Computed values

rubidium plutonium tungsten oxide (RbPuWO<sub>6</sub>) (Imma) was studied in r2SCAN, where its closest W–O contact distance equals 1.90 Å, its closest Pu–O contact distance equals 2.09 Å and its closest Rb–O contact distance equals 3.24 Å.